1. C6H20N2O9Pt (space group No. 2): r2SCAN+rVV10 Bader volume averaged over N sites 13.6 Å^3, Bader volume averaged over H sites 3.5 Å^3, Bader volume averaged over Pt sites 12.8 Å^3, Bader volume averaged over C sites 7.4 Å^3, Bader volume averaged over O sites 16.7 Å^3
2. BiCu3O4 (space group No. 223): r²SCAN cell volume per atom 12 A^3/atom